InGaZnO4 in P2/m, F on O's site next to interstitial F, Ga and Zn ordered in rows, charge +1, spin 1/2, on the O site with 2 Ga and 2 Zn at a mean 1.99 Å, about C1 symmetry
functional: PBEsol on HSE06 geometries
summed spin population Σρ(F): 0.02 electrons
summed spin population Σρ(Ga): -0.01 electrons
summed spin population Σρ(In): 0.00 electrons
summed spin population Σρ(O): 0.94 electrons
summed spin population Σρ(Zn): 0.05 electrons

β-Ga2O3 in C2/m, F on O's site next to a vacancy of Ga, charge +1, spin 3/2, on the Ga site with 4 O at a mean 1.84 Å and the O site with 3 Ga at a mean 1.91 Å, about Cs symmetry
functional: DD-PBE0 on HSE06 geometries
remark: the ground state is unsure
summed spin population Σρ(F): 0.00 electrons
summed spin population Σρ(Ga): -0.05 electrons
summed spin population Σρ(O): 3.05 electrons

monoclinic ZrO2 in #14, H_i–F_i pair, q = -1, S = 1/2, approximately C1 symmetry
functional: r²SCAN on HSE06 geometries
remark: this charge is never the stable one
summed spin population Σρ(F): 0.00 electrons
summed spin population Σρ(H): 0.01 electrons
summed spin population Σρ(O): 0.28 electrons
summed spin population Σρ(Zr): 0.70 electrons

zinc-blende SiGe, F_i–Vac_Ge pair, ordered alloy phase, net charge -2, electron spin 1/2, defect symmetry ≈ Cs
functional: HSE06
summed spin population Σρ(F): 0.03 electrons
summed spin population Σρ(Ge): 0.62 electrons
summed spin population Σρ(Si): 0.35 electrons

monoclinic HfO2, N_O–F_O pair, S = 1/2 center of charge -1 and roughly C1 symmetry, on one O site coordinated by 4 Hf at 2.20 Å on average and another by 3 Hf at 2.08 Å on average
functional: r²SCAN on HSE06 geometries
summed spin population Σρ(F): 0.01 electrons
summed spin population Σρ(Hf): 0.64 electrons
summed spin population Σρ(N): 0.00 electrons
summed spin population Σρ(O): 0.35 electrons